Computed values

Ni$_{2}$Ta in Fd$\bar{3}$m, no. 227 was studied in DFT-HSE06, where its density of states within about 0.2 eV of the Fermi level equals 1.230 states/eV per atom.
Ru$_{3}$W in P6$_{3}$/mmc, no. 194 was studied in TM, where its density of states within about 0.2 eV of the Fermi level equals 1.063 states/eV per atom.
Within optB86b-vdW, SnAl$_{2}$Rh$_{2}$ in P$\bar{3}$m1, no. 164 is found to have a density of states within about 0.2 eV of the Fermi level of 0.433 states/eV per atom.
ZrNi6Al in P4/mmm was studied in DFT (LDA), where its density of states within about 0.2 eV of the Fermi level equals 0.736 states/eV per atom.